Simulation summary

Crystal & Case & Method & Remark & Result \\
\hline
homogeneous gas-phase silylation step Zn(C$_2$H$_5$)$_2$ + SiHCl$_3$ → Zn(SiCl$_3$)(C$_2$H$_5$) + C$_2$H$_6$ & - & ωB97M-V//ωB97X-D3(BJ) & not checked against measurements & 298 K reaction enthalpy -57.2 kJ mol⁻¹; Gibbs free energy change for the reaction at 100 °C and 1 bar -52.5 kJ mol⁻¹; Gibbs free energy change for the reaction at 200 °C and 1 bar -50.5 kJ mol⁻¹; Gibbs free energy change for the reaction at 300 °C and 1 bar -48.4 kJ mol⁻¹; Gibbs free energy change for the reaction at 400 °C and 1 bar -46.2 kJ mol⁻¹ \\
gas-phase addition reaction of MoO$_2$Br$_2$ with Si$_2$H$_6$ giving MoO(SiH$_3$O)(SiH$_3$)Br$_2$ & - & CCSD(T)//ωB97X-D3(BJ) & not checked against measurements & 298 K reaction enthalpy -57.6 kJ mol⁻¹ \\
gas-phase reaction RhO2 → RhO + O & - & rev-vdW-DF2//PBE0-D3(BJ) & not checked against measurements & ΔH_298K of reaction 506.9 kJ mol⁻¹ \\
vapor-phase ligand metathesis of MoOCl$_3$ with Si$_2$H$_6$ giving MoH(O)Cl$_2$ and SiH$_3$SiH$_2$Cl & - & ωB97M-V//ωB97X-D3(BJ) & not checked against measurements & 298 K reaction enthalpy -4.9 kJ mol⁻¹; Gibbs free energy change for the reaction at 100 °C and 1 bar -10.5 kJ mol⁻¹; Gibbs free energy change for the reaction at 200 °C and 1 bar -12.2 kJ mol⁻¹; Gibbs free energy change for the reaction at 300 °C and 1 bar -14.0 kJ mol⁻¹; Gibbs free energy change for the reaction at 400 °C and 1 bar -15.8 kJ mol⁻¹ \\
insertion reaction AlF$_3$ + SiF$_2$ → Al(SiF$_3$)F$_2$ in the gas phase & - & r²SCAN-D4//ωB97X-D3(BJ) & - & 298 K reaction enthalpy -125.9 kJ mol⁻¹ \\
gas-phase reaction SiPh(OMe)3 + NH3 → Si(NH2)(OMe)3 + C6H6 & - & PBE0-D3(BJ) & not checked against measurements & ΔH_298K for the reaction -54.1 kJ mol⁻¹; entropy of reaction at 298 K and 1 bar 11 J/(mol K) \\
gas-phase reaction Ni(EtCp)2 → Ni(EtCp) + EtCp & - & rev-vdW-DF2//PBE0-D3(BJ) & not checked against measurements & ΔH_298K of reaction 346.4 kJ mol⁻¹ \\
gas-phase reaction Be(OiPr)2 → Be(OH)(OiPr) + propene & - & ωB97M-V//PBE0-D3(BJ) & not checked against measurements & ΔH_298K for the reaction 56.1 kJ mol⁻¹; reaction Gibbs energy, Δ$_r$G, at T = 298 K and p = 1 bar 3 kJ mol⁻¹; reaction Gibbs energy, Δ$_r$G, at T = 500 K and p = 1 bar -37 kJ mol⁻¹; reaction Gibbs energy, Δ$_r$G, at T = 700 K and p = 1 bar -76 kJ mol⁻¹ \\
the gas-phase oxidative addition Ir(CH2CHCH2)(CO)2 + NH3 → IrH(CH2CHCH2)(NH2)(CO)2 & - & PW6B95-D3(BJ)//ωB97X-D3(BJ) & the same calculation in ωB97M-V missed its lab check on transition metals' reaction enthalpies; a species has a lower, rearranged form & 298 K reaction enthalpy 56.8 kJ mol⁻¹ \\
gas-phase reaction AlH(CH3)I → Al(CH3) + HI & - & ωB97M-V//PBE0-D3(BJ) & this method missed its lab check & ΔH_298K of reaction 253.8 kJ mol⁻¹ \\
gas-phase reaction AlH2Cl → AlH + HCl & - & ωB97M-V//PBE0-D3(BJ) & this method missed its lab check & ΔH_298K of reaction 270.7 kJ mol⁻¹ \\
gas-phase reaction Cu(NMe2) → CuH + MeN=CH2 & - & CCSD(T)//PBE0-D3(BJ) & not checked against measurements & ΔH_298K for the reaction 69.4 kJ mol⁻¹ \\
gas-phase reaction of Co(CO)$_3$ with N$_2$H$_4$ giving the oxidative-addition product Co(NH$_2$)$_2$(CO)$_3$ & - & PBE0-D3(BJ)//ωB97X-D3(BJ) & the same calculation in ωB97M-V missed its lab check on transition metals' reaction enthalpies & 298 K reaction enthalpy -51.3 kJ mol⁻¹ \\
the gas-phase reaction GeMe3(NHEt) → GeHMe3 + HN=CHMe & - & CCSD(T)//PBE0-D3(BJ) & not checked against measurements & ΔH_298K for the reaction 98.1 kJ mol⁻¹ \\
gas-phase reaction Mn(iPr-amd)2 + H2O → Mn(OH)(iPr-amd) + HiPr-amd & iPr-amd: N,N'-diisopropylacetamidinato & ωB97M(2)//PBE0-D3(BJ) & not checked against measurements & ΔH_298K for the reaction 56.4 kJ mol⁻¹ \\
vapor-phase ligand metathesis of CuI with Zn(C$_2$H$_5$)$_2$ giving Cu(C$_2$H$_5$) and Zn(C$_2$H$_5$)I & - & CCSD(T)//ωB97X-D3(BJ) & not checked against measurements & 298 K reaction enthalpy 4.6 kJ mol⁻¹ \\